polar orthorhombic (Pca21) HfO2 with Si on 6.25% of the cation sites, clamped to the polar phase's (001) plane at +2% biaxial strain, in its own lowest orientation, one quasi-random Hf30Si2O64 cell; DFT (LDA) (remark: not checked against measurements); shortest edge of the pseudocubic cell 4.887 Å; middle edge of the pseudocubic cell 5.047 Å; longest edge of the pseudocubic cell 5.311 Å
polar orthorhombic (Pca21) Hf0.5Zr0.5O2 with Al on 6.25% of the cation sites and compensating vacancies on 1.56% of the O sites, film constrained in plane to the (001) net of the polar phase, biaxially strained by -2%, own lowest-energy orientation, alloy modeled by one Hf15Zr15Al2O63 SQS; DFT (LDA) (remark: not checked against measurements); shortest edge of the pseudocubic cell 4.878 Å; middle edge of the pseudocubic cell 5.075 Å; longest edge of the pseudocubic cell 5.197 Å
antipolar orthorhombic (Pbca) ZrO2 with Sn on 12.5% of the cation sites, stress-free, one quasi-random Zr28Sn4O64 cell; DFT (PBEsol) (remark: not checked against measurements); shortest edge of the pseudocubic cell 5.022 Å; middle edge of the pseudocubic cell 5.072 Å; longest edge of the pseudocubic cell 5.243 Å
tetragonal (P42/nmc) ZrO2 with Ga on 6.25% of the cation sites and F on 3.12% of the anion sites, stress-free, one quasi-random Zr30Ga2O62F2 cell; r2SCAN+rVV10 (remark: not checked against measurements); shortest edge of the pseudocubic cell 5.076 Å; middle edge of the pseudocubic cell 5.077 Å; longest edge of the pseudocubic cell 5.220 Å
P21/c Hf0.5Zr0.5O2 co-doped with 3.12% La and 3.12% Ga on the cation sublattice, charge-compensated by vacancies on 1.56% of O sites, unstressed, disorder represented by a single Hf15Zr15LaGaO63 quasirandom cell; hybrid DFT (HSE06) (remark: not checked against measurements); shortest edge of the pseudocubic cell 5.144 Å; middle edge of the pseudocubic cell 5.182 Å; longest edge of the pseudocubic cell 5.327 Å
Mn-doped monoclinic Hf0.5Zr0.5O2 (P21/c) with Mn on 3.12% of cation sites and charge-compensating vacancies on 1.56% of O sites, unstressed, disorder represented by a single Zr16Hf15MnO63 quasirandom cell; DFT (LDA) (remark: not checked against measurements); shortest edge of the pseudocubic cell 5.073 Å; middle edge of the pseudocubic cell 5.153 Å; longest edge of the pseudocubic cell 5.234 Å
P42/nmc-phase Hf0.5Zr0.5O2 whose cation sites are 3.12% Co and whose O sites are 1.56% vacant, the vacancies compensating the dopant, unstressed, disorder represented by a single Zr16Hf15CoO63 quasirandom cell; DFT (LDA) (remark: not checked against measurements); shortest edge of the pseudocubic cell 5.017 Å; middle edge of the pseudocubic cell 5.018 Å; longest edge of the pseudocubic cell 5.094 Å
ZrO2:Sc,V (6.25 and 6.25 cat%, respectively) in the monoclinic P21/c phase, unstressed, disorder represented by a single Zr28Sc2V2O64 quasirandom cell; DFT (LDA) (remark: not checked against measurements); shortest edge of the pseudocubic cell 5.050 Å; middle edge of the pseudocubic cell 5.153 Å; longest edge of the pseudocubic cell 5.225 Å
non-polar orthorhombic (Pbcn) HfO2 with Sn on 3.12% of the cation sites and uncompensated vacancies on 1.56% of the O sites, unstressed, disorder represented by a single Hf31SnO63 quasirandom cell; DFT (LDA) (remark: not checked against measurements); shortest edge of the pseudocubic cell 4.886 Å; middle edge of the pseudocubic cell 5.144 Å; longest edge of the pseudocubic cell 5.633 Å
P42/nmc-phase ZrO2 whose cation sites are 6.25% Gd and whose O sites are 1.56% vacant, the vacancies compensating the dopant, film constrained in plane to the (111) net of the polar phase, biaxially strained by +1%, own lowest-energy orientation, alloy modeled by one Zr30Gd2O63 SQS; DFT (PBEsol) (remark: not checked against measurements); shortest edge of the pseudocubic cell 5.105 Å; middle edge of the pseudocubic cell 5.115 Å; longest edge of the pseudocubic cell 5.206 Å
12.5 cat.% La + 6.25 cat.% Ce co-doped tetragonal ZrO2 (P42/nmc) with compensating O vacancies on 3.12% of O sites, unstressed, disorder represented by a single Zr26La4Ce2O62 quasirandom cell; DFT (r2SCAN) (remark: not checked against measurements; the tetragonal cell is distorted, and is tetragonal only on average); shortest edge of the pseudocubic cell 5.195 Å; middle edge of the pseudocubic cell 5.225 Å; longest edge of the pseudocubic cell 5.249 Å
monoclinic (P21/c) Hf0.5Zr0.5O2 with Gd on 6.25% of the cation sites, Ga on 6.25% of the cation sites and compensating vacancies on 3.12% of the O sites, stress-free, one quasi-random Hf14Zr14Gd2Ga2O62 cell; DFT (PBEsol) (remark: not checked against measurements); shortest edge of the pseudocubic cell 5.136 Å; middle edge of the pseudocubic cell 5.178 Å; longest edge of the pseudocubic cell 5.300 Å
Ce-doped tetragonal HfO2 (P42/nmc) with 25% of the cation sites substituted, unstressed, disorder represented by a single Hf24Ce8O64 quasirandom cell; hybrid DFT (HSE06) (remark: not checked against measurements; the tetragonal cell is distorted, and is tetragonal only on average); shortest edge of the pseudocubic cell 5.154 Å; middle edge of the pseudocubic cell 5.172 Å; longest edge of the pseudocubic cell 5.300 Å
tetragonal polymorph of Hf0.5Zr0.5O2 (P42/nmc) with 12.5% of its cation sites taken by Gd and 12.5% by Ta, unstressed, disorder represented by a single Hf12Zr12Gd4Ta4O64 quasirandom cell; DFT (LDA) (remark: not checked against measurements); shortest edge of the pseudocubic cell 5.060 Å; middle edge of the pseudocubic cell 5.071 Å; longest edge of the pseudocubic cell 5.121 Å
Sm-doped monoclinic HfO2 (P21/c) with Sm on 18.8% of cation sites and charge-compensating vacancies on 4.69% of O sites, unstressed, disorder represented by a single Hf26Sm6O61 quasirandom cell; DFT (PBEsol) (remark: not checked against measurements); shortest edge of the pseudocubic cell 5.196 Å; middle edge of the pseudocubic cell 5.215 Å; longest edge of the pseudocubic cell 5.331 Å
non-polar orthorhombic (Pbcn) HfO2 with La on 6.25% of the cation sites and compensating vacancies on 1.56% of the O sites, stress-free, one quasi-random Hf30La2O63 cell; DFT (r2SCAN) (remark: not checked against measurements); shortest edge of the pseudocubic cell 4.956 Å; middle edge of the pseudocubic cell 5.248 Å; longest edge of the pseudocubic cell 5.727 Å